Calculated properties

When Si_Ga-N_O in InGaZnO₄ (space group P2/m, #10) (Ga and Zn ordered in rows, charge +2, on the O site with 2 Ga at 1.90 Å and 2 Zn at 1.99 to 2.34 Å, atom: O with 1 N at 1.59 Å, 1 Si at 1.82 Å and 1 In at 2.24 Å, 1.6 Å from the defect) is calculated with r2SCAN ΔSCF (remark: such values missed their lab check), the O 1s core-level shift relative to the same site in the perfect crystal is 2.00 eV, the ΔEB(O 1s) relative to the perfect-crystal O site average is 1.90 eV, the initial-state component of the oxygen 1s XPS chemical shift, referenced to the same crystallographic site in the defect-free host is 1.85 eV and the ΔEB(O 1s) due to final-state effects (vs. the same site in the pristine host) is 0.15 eV.